Simulation summary

Si: the Si(001) surface with 1 Al, 2 O and 1 H added, structure 2f836e by PBEsol → energy from the start -1.19 eV